Computed values

1. NaHAt (P-1): r²SCAN+rVV10 H 1s PDOS per atom integrated over occupied states 1.0, mean energy of the filled hydrogen 1s states measured from the valence band edge -5.35 eV, At 6p PDOS per atom integrated over occupied states 5.7, mean energy of the filled astatine 6p states measured from the valence band edge -0.92 eV
2. Ti2CoNi (P4/mmm): r2SCAN Ti 3d PDOS per atom integrated over occupied states 2.9, occupied Ti 3d band center relative to the Fermi level -2.35 eV, Co 3d PDOS per atom integrated over occupied states 7.8, occupied Co 3d band center relative to the Fermi level -2.73 eV, Ni 3d PDOS per atom integrated over occupied states 8.8, occupied Ni 3d band center relative to the Fermi level -2.59 eV
3. Hf4Ti2C3P3 (C2/c, no. 15): r2SCAN Hf 5d PDOS per atom integrated over occupied states 2.9, Ti 3d PDOS per atom integrated over occupied states 2.8, occupied Ti 3d band center relative to the Fermi level -2.64 eV, C 2p PDOS per atom integrated over occupied states 3.4, occupied C 2p band center relative to the Fermi level -3.31 eV, P 3p PDOS per atom integrated over occupied states 3.8
4. GaZr2Te4 (P2/m): r²SCAN+rVV10 Ga 4s PDOS per atom integrated over occupied states 1.8, occupied Ga 4s band center relative to the Fermi level -4.55 eV, Ga 4p PDOS per atom integrated over occupied states 1.3, Zr 4d PDOS per atom integrated over occupied states 2.9, occupied Zr 4d band center relative to the Fermi level -2.87 eV, Te 5s PDOS per atom integrated over occupied states 1.7
5. intermetallic SrScMg2In4 (R-3m, no. 166): r2SCAN Sc 3d PDOS per atom integrated over occupied states 2.0, occupied Sc 3d band center relative to the Fermi level -1.83 eV, In 5s PDOS per atom integrated over occupied states 1.5, occupied In 5s band center relative to the Fermi level -5.56 eV, In 5p PDOS per atom integrated over occupied states 2.7, occupied In 5p band center relative to the Fermi level -2.43 eV
6. U2Co2In (P4/mbm): r2SCAN In 5s PDOS per atom integrated over occupied states 1.0, occupied In 5s band center relative to the Fermi level -5.97 eV, In 5p PDOS per atom integrated over occupied states 1.9, occupied In 5p band center relative to the Fermi level -2.50 eV
7. La3Rh2In3Ge (lanthanum rhodium indium germanide) (P-62m, no. 189): r2SCAN Ge 4p PDOS per atom integrated over occupied states 2.8, occupied Ge 4p band center relative to the Fermi level -3.23 eV
8. C-type CrP3O9 (Cc, no. 9): r²SCAN+U Cr 3d PDOS per atom integrated over occupied states 4.0, mean energy of the filled chromium 3d states measured from the valence band edge -2.17 eV, P 3p PDOS per atom integrated over occupied states 1.1, mean energy of the filled phosphorus 3p states measured from the valence band edge -6.48 eV, O 2p PDOS per atom integrated over occupied states 4.9, mean energy of the filled oxygen 2p states measured from the valence band edge -3.83 eV
9. RbInS2 (rubidium indium sulfide) (C2/c, no. 15): r²SCAN+rVV10 Rb 4p PDOS per atom integrated over occupied states 6.0, mean energy of the filled rubidium 4p states measured from the valence band edge -9.81 eV, In 5s PDOS per atom integrated over occupied states 0.9, mean energy of the filled indium 5s states measured from the valence band edge -5.68 eV, In 5p PDOS per atom integrated over occupied states 1.6, S 3p PDOS per atom integrated over occupied states 4.9
10. GaPOSe3 (P1): r2SCAN O 2p PDOS per atom integrated over occupied states 4.9, mean energy of the filled oxygen 2p states measured from the valence band edge -4.77 eV, Se 4p PDOS per atom integrated over occupied states 4.3, mean energy of the filled selenium 4p states measured from the valence band edge -2.19 eV
11. intermetallic ZrRhGa (P-62m, no. 189): r2SCAN Ga 4p PDOS per atom integrated over occupied states 2.3, occupied Ga 4p band center relative to the Fermi level -2.89 eV
12. CH6F6N3P (R-3m, no. 166): r²SCAN+rVV10 C 2p PDOS per atom integrated over occupied states 1.8, mean energy of the filled carbon 2p states measured from the valence band edge -5.99 eV, H 1s PDOS per atom integrated over occupied states 0.5, mean energy of the filled hydrogen 1s states measured from the valence band edge -7.31 eV, P 3p PDOS per atom integrated over occupied states 0.8, mean energy of the filled phosphorus 3p states measured from the valence band edge -7.67 eV
13. MgAlO(AsO4) (C2/c, no. 15): r2SCAN O 2p PDOS per atom integrated over occupied states 5.1, mean energy of the filled oxygen 2p states measured from the valence band edge -3.30 eV
14. Cu3B6O12·H2O (Fdd2): r²SCAN+U Cu 3d PDOS per atom integrated over occupied states 9.2, mean energy of the filled copper 3d states measured from the valence band edge -3.33 eV, H 1s PDOS per atom integrated over occupied states 0.4, mean energy of the filled hydrogen 1s states measured from the valence band edge -7.77 eV, B 2p PDOS per atom integrated over occupied states 1.1, mean energy of the filled boron 2p states measured from the valence band edge -5.85 eV
15. LaZn2AsN (Cmcm, no. 63): r2SCAN La 5d PDOS per atom integrated over occupied states 1.7, occupied La 5d band center relative to the Fermi level -3.52 eV, La 4f PDOS per atom integrated over occupied states 0.2, occupied La 4f band center relative to the Fermi level -2.52 eV, Zn 3d PDOS per atom integrated over occupied states 9.9, occupied Zn 3d band center relative to the Fermi level -8.20 eV
16. K3Mn2Br3Cl4 (Immm): r²SCAN+U+rVV10 K 3p PDOS per atom integrated over occupied states 6.0, mean energy of the filled potassium 3p states measured from the valence band edge -12.32 eV, Mn 3d PDOS per atom integrated over occupied states 5.2, mean energy of the filled manganese 3d states measured from the valence band edge -2.75 eV, Br 4p PDOS per atom integrated over occupied states 5.7, mean energy of the filled bromine 4p states measured from the valence band edge -1.61 eV
17. NaBi (P4/mmm): r²SCAN+rVV10 Bi 6s PDOS per atom integrated over occupied states 1.9, occupied Bi 6s band center relative to the Fermi level -10.60 eV, Bi 6p PDOS per atom integrated over occupied states 3.7, occupied Bi 6p band center relative to the Fermi level -2.12 eV
18. intermetallic NdZn2 (Imma, no. 74): r2SCAN Nd 5d PDOS per atom integrated over occupied states 2.8, occupied Nd 5d band center relative to the Fermi level -1.74 eV, Zn 3d PDOS per atom integrated over occupied states 9.9, occupied Zn 3d band center relative to the Fermi level -7.20 eV
19. Ti3Rh5 (Pbam): r2SCAN Ti 3d PDOS per atom integrated over occupied states 2.7, occupied Ti 3d band center relative to the Fermi level -2.77 eV, Rh 4d PDOS per atom integrated over occupied states 8.3, occupied Rh 4d band center relative to the Fermi level -3.03 eV
20. intermetallic PtInGa3 (P2_1/m, no. 11): r2SCAN Ga 4s PDOS per atom integrated over occupied states 1.1, occupied Ga 4s band center relative to the Fermi level -6.40 eV, Ga 4p PDOS per atom integrated over occupied states 2.0, occupied Ga 4p band center relative to the Fermi level -4.30 eV
21. intermetallic BaCaAuZn (Amm2, no. 38): r2SCAN Ba 5p PDOS per atom integrated over occupied states 6.0, occupied Ba 5p band center relative to the Fermi level -14.14 eV, Au 5d PDOS per atom integrated over occupied states 9.8, occupied Au 5d band center relative to the Fermi level -4.70 eV, Zn 3d PDOS per atom integrated over occupied states 10, occupied Zn 3d band center relative to the Fermi level -7.49 eV
22. BaNiTeO6 (P312, no. 149): r²SCAN+U Ba 5p PDOS per atom integrated over occupied states 5.9, mean energy of the filled barium 5p states measured from the valence band edge -9.88 eV, Ni 3d PDOS per atom integrated over occupied states 8.0, mean energy of the filled nickel 3d states measured from the valence band edge -3.32 eV, Te 5s PDOS per atom integrated over occupied states 0.7, mean energy of the filled tellurium 5s states measured from the valence band edge -8.79 eV
23. Ca(NH3)(H5BN)2 (P2_1/c, no. 14): r²SCAN+rVV10 B 2p PDOS per atom integrated over occupied states 2.4, mean energy of the filled boron 2p states measured from the valence band edge -2.73 eV, N 2p PDOS per atom integrated over occupied states 4.4, mean energy of the filled nitrogen 2p states measured from the valence band edge -4.12 eV, H 1s PDOS per atom integrated over occupied states 0.7, mean energy of the filled hydrogen 1s states measured from the valence band edge -4.24 eV
24. Cs2GdYS4 (cesium gadolinium yttrium sulfide) (P-3m1, no. 164): r²SCAN+rVV10 S 3p PDOS per atom integrated over occupied states 4.9, mean energy of the filled sulfur 3p states measured from the valence band edge -1.29 eV
25. ordered Ba0.75Sr0.25 (P-6m2, no. 187): r2SCAN Ba 5p PDOS per atom integrated over occupied states 6.0, occupied Ba 5p band center relative to the Fermi level -14.66 eV
26. intermetallic La3Ga (P2_1/m, no. 11): r2SCAN Ga 4p PDOS per atom integrated over occupied states 2.0, occupied Ga 4p band center relative to the Fermi level -1.42 eV
27. Ba2Pt6GaSi (R-3m): r2SCAN Ga 4p PDOS per atom integrated over occupied states 2.5, occupied Ga 4p band center relative to the Fermi level -3.43 eV, Si 3p PDOS per atom integrated over occupied states 3.0, occupied Si 3p band center relative to the Fermi level -4.38 eV
28. Cs4As2O5 (Cm, no. 8): r²SCAN+rVV10 Cs 5p PDOS per atom integrated over occupied states 5.9, mean energy of the filled cesium 5p states measured from the valence band edge -7.96 eV, As 4s PDOS per atom integrated over occupied states 1.2, mean energy of the filled arsenic 4s states measured from the valence band edge -7.26 eV, As 4p PDOS per atom integrated over occupied states 1.9, mean energy of the filled arsenic 4p states measured from the valence band edge -3.58 eV
29. intermetallic BaAuSn3 (I4mm, no. 107): r2SCAN Sn 5p PDOS per atom integrated over occupied states 2.9, occupied Sn 5p band center relative to the Fermi level -3.12 eV
30. intermetallic La3Rh2PtIn3 (P-62m, no. 189): r2SCAN Pt 5d PDOS per atom integrated over occupied states 8.9, occupied Pt 5d band center relative to the Fermi level -3.33 eV, In 5s PDOS per atom integrated over occupied states 1.1, occupied In 5s band center relative to the Fermi level -5.66 eV, In 5p PDOS per atom integrated over occupied states 2.0, occupied In 5p band center relative to the Fermi level -2.44 eV
31. intermetallic Ba2PdCu3Sn4 (P-4m2, no. 115): r2SCAN Ba 5p PDOS per atom integrated over occupied states 6.0, occupied Ba 5p band center relative to the Fermi level -13.43 eV, Pd 4d PDOS per atom integrated over occupied states 9.4, occupied Pd 4d band center relative to the Fermi level -3.13 eV, Cu 3d PDOS per atom integrated over occupied states 9.8, occupied Cu 3d band center relative to the Fermi level -3.00 eV
32. Mn2O3F (Amm2): r²SCAN+U Mn 3d PDOS per atom integrated over occupied states 4.8, mean energy of the filled manganese 3d states measured from the valence band edge -4.28 eV, O 2p PDOS per atom integrated over occupied states 5.0, mean energy of the filled oxygen 2p states measured from the valence band edge -3.60 eV, F 2p PDOS per atom integrated over occupied states 5.6, mean energy of the filled fluorine 2p states measured from the valence band edge -5.51 eV